At the r²SCAN and r²SCAN+rVV10 level, orthorhombic Al2Te2Se (No. 44) shows a static dielectric constant of 8.9.
According to DFT-r2SCAN, triclinic BaIn(BF4)F2 (No. 1) has a static dielectric constant of 8.7.
According to DFT-r2SCAN, Ca2BiInO6 (P21/c) has a static dielectric constant of 22.7.
At the DFT-r2SCAN level, wadeite-type Rb2SnSi3O9 shows a static dielectric constant of 6.6.